First-principles data

Within DFT-r2SCAN, AgCu2GeF8 [P-1] is found to have a magnetization of 0.075 T and a spin polarization at EF of -100 %. Within r²SCAN shifted to the HSE06 gap, potassium hexafluoroantimonate(V) [P42/mcm] is found to have a refractive index for 589 nm light polarised normal to the c axis of 1.40 and a refractive index at 589 nm for light polarized along c of 1.39. Within DFT-r2SCAN, LaRh2Al2 [I4/mmm] is found to have a real permittivity ε′ at 633 nm of -1.0 and an imaginary part of the dielectric function at 633 nm of 17. francium nickel cobalt fluoride (FrNiCoF6) [Imma] was studied in DFT-HSE06, where its calculated Eg^dir equals 2.39 eV and its calculated energy gap including spin-orbit interaction equals 2.27 eV. ScHf3Zn4 intermetallic [Pmmm] was studied in DFT-r2SCAN, where its real permittivity ε′ at 633 nm equals 4.2 and its imaginary part of the dielectric function at 633 nm equals 25. cesium manganese scandium selenide (CsMnScSe3) [Cmcm] was studied in DFT-HSE06, where its calculated Eg^dir equals 2.56 eV. MgVTeO6 [P-31c] was studied in DFT-r2SCAN, where its bandgap pressure coefficient αP equals -7.3 meV/GPa, its calculated dE_g/d ln V equals 0.87 eV, its calculated hydrostatic deformation potential of the lowest direct gap (dE/d ln V) equals 1.00 eV, its relative change in magnetic moment per unit volumetric strain, (dM/M)/(dV/V) equals 0.21 and its K equals 119 GPa. potassium silver tantalum selenide (K3Ag3Ta2Se8) [C2/c] was studied in DFT-HSE06, where its calculated band gap equals 2.68 eV. SrVTeO6 [P312] was studied in GW (G₀W₀@r²SCAN), where its calculated Eg^dir equals 2.24 eV, its calculated energy gap including spin-orbit interaction equals 2.18 eV, its quasiparticle renormalization factor Z at the VBM equals 0.69 and its quasiparticle weight at the conduction band minimum equals 0.69. Within DFT-r2SCAN, ZrCuZn2 intermetallic [F-43m] is found to have a NN Cu–Zn separation of 2.70 Å, a NN Zr–Cu separation of 2.70 Å and a NN Zr–Zn separation of 2.70 Å. Within r²SCAN+U+rVV10, MnGe3I8 [R-3m] is found to have an electric field gradient (EFG) Vzz at manganese nuclei of -0.027 ×10²¹ V/m², a η of the EFG at Mn of 0.35, an abs(CQ) for Mn of 0.218 MHz, a highest NQR transition frequency for Mn of 0.064 MHz, an electric field gradient (EFG) Vzz at germanium nuclei of 0.32 ×10²¹ V/m² and a η of the EFG at Ge of 0.34. Within DFT-r2SCAN, copper manganese gallium selenide (Cu2MnGaSe4) [I-4] is found to have a net magnetic moment μ of 0.50 μ_B/atom. Cu2BeGeSe4 [I-42m] was studied in DFT-r2SCAN, where its Cu 3d PDOS at EF (states/eV/Cu atom) equals 0.022, its Ge 4s PDOS at EF (states/eV/Ge atom) equals 0.009, its Ge 4p PDOS at EF (states/eV/Ge atom) equals 0.001 and its Se 4p PDOS at EF (states/eV/Se atom) equals 0.018. Within DFT-r2SCAN, ordered In0.5Al0.5P [P-4m2] is found to have a bulk modulus B0 of 79 GPa. Within r²SCAN+rVV10 shifted to the HSE06 gap, CaPTe3 [P21/c] is found to have an index of refraction at 8° to the a-axis for a wavelength of 589 nm of 3.90, a nb(589 nm) of 3.96 and a n(589 nm) nearly ⊥ ab of 4.59. Within DFT-r2SCAN, Fe2Al3 [I4/mmm] is found to have a 3d-projected electron count per Fe site in the occupied bands of 7.1, a DOS-weighted average of E − EF over occupied Fe 3d states of -1.53 eV, a 3p-projected electron count per Al site in the occupied bands of 2.3 and a DOS-weighted average of E − EF over occupied Al 3p states of -4.01 eV.